First-principles data

1. Sc4AsSb2Bi (P2/m): r2SCAN+rVV10 (remark: doubtful: it includes the strain energy of another functional's geometry) formation energy -1.1 eV/atom
2. LiCuInAlTeS3 (No. 1): vdW-DF2 formation energy -0.9 eV/atom
3. CsBaCl3 (P4/mbm): rSCAN (remark: doubtful: it includes the strain energy of another functional's geometry) formation energy -2.6 eV/atom
4. LaNbO4 (Cmc21): rMS-RPBEl formation energy -3.0 eV/atom
5. Ga2AlBSb4 (No. 121): r2SCAN formation energy 0.0 eV/atom
6. Hf3ScPd2Au6 (No. 107): vdW-DF-cx (remark: doubtful: it includes the strain energy of another functional's geometry) formation energy -0.8 eV/atom
7. TlCdBiCl6 (No. 149): LDA formation energy -1.2 eV/atom
8. ScIrGa5 (No. 123): PBEsol formation energy -0.5 eV/atom
9. CsYO2 (P63/mmc): LAK (remark: doubtful: it includes the strain energy of another functional's geometry) formation energy -2.9 eV/atom
10. Nd2PtCu (No. 38): PBEsol formation energy -0.5 eV/atom
11. Ba5Sb4O15 (No. 164): r2SCAN+D3(BJ) formation energy -2.3 eV/atom
12. KAuS2 (No. 47): TPSS formation energy -0.5 eV/atom